- Au3Ag2Pd5Mg2 [No. 12]: EAM (force field) isotropic shear modulus μ (Hill approximation) 30.05 GPa, Hill Young's modulus E_H 83.90 GPa, maximum zone-centre vibrational frequency of the computational cell 323.0 cm⁻¹, ΔH_mix relative to Mg2Pd5Au5 (C2/m) and Mg2Pd5Ag5 (C2/m) 16.93 meV atom⁻¹, Poisson's ratio (Voigt–Reuss–Hill average) 0.396, speed of sound (longitudinal, polycrystalline) 3.871 km s⁻¹
- Ni2PtTe3S3 [No. 146]: PBEsol+DMFT calculated band gap 0.00 eV
- FeGa [R-3m]: PBEsol E_f -0.19 eV atom⁻¹
- Al5Ga3P7As [No. 160], Ga_{i}⁰ defect, 48-atom cell, from the pure elements: MACE-MPA-0 (machine-learned potential) formation energy 2.32 eV